Computed values

Crystal & System & Method & Remark & Calculated host bandgap before doping [eV] \\
\hline
γ-InSe (R3m) with Cd on 6.25% of the In sites (1.1×10²¹ cm⁻³) & bulk layered crystal, periodic array of neutral dopants, site beside 3 Se and 1 In (in its layer's lower half, along z), at the undoped r2SCAN+rVV10 lattice, site symmetry 3m, no spin-orbit coupling & LAK on r2SCAN+rVV10 geometries & not checked against measurements & 1.149 \\
Mg-doped SiGe (F-43m, 6.25% of Si sites substituted, 1.5×10²¹ cm⁻³) & ordered alloy, neutral dopants in a periodic supercell, undoped r2SCAN lattice parameters, without SOC & HSE06 on r2SCAN geometries & not checked against measurements & 1.091 \\
InN (P63mc) with Si on 2.78% of the In sites (8.9×10²⁰ cm⁻³) & periodic array of neutral dopants, at the undoped r2SCAN lattice, no spin-orbit coupling & LAK on r2SCAN geometries & not checked against measurements & 0.349 \\
SiGe (space group F-43m) doped with 7.3×10²⁰ cm⁻³ Se occupying 3.12% of the Ge sublattice & ordered alloy, neutral dopants in a periodic supercell, undoped r2SCAN lattice parameters, without SOC & HSE06 on r2SCAN geometries & not checked against measurements & 1.091 \\